Simulation summary

Q: What does HISS give for RhMo2 in Fd-3m?
A: The DOS within ~0.2 eV of EF is 0.400 states/eV per atom.